Q: What does HSE06 give for TlTaO3 (Pbcm)?
A: The calculated band gap is 4.12 eV.

Q: What does PET-OMAD-S (machine-learned potential) give for AgAuSe (Fddd)?
A: The min. optical phonon freq. at Γ (imag. as negative) is -39.64 cm^-1.